Calculated properties

HSE06 run on MgAg₂SiSe₄ [I4̄] finished: average volume per atom = 25.3 Å³/atom
PBEsol run on YPdMgGe₂ [I4̄m2] finished: lowest ω_opt(Γ) (< 0 if imaginary) = 92.87 cm⁻¹
HSE06 run on Ag₃AuTeSe [R3], -0.8% biaxial strain in the (0001) plane finished: average volume per atom = 24.1 Å³/atom
HSE06 run on FeGa₂Se₄ [P4̄2m] (remark: not the ground state) finished: average volume per atom = 24.7 Å³/atom